tetragonal Sc2PdCu2 (space group #139) / r2SCAN+SOC / DOS within ~0.2 eV of EF: 0.411 states/eV per atom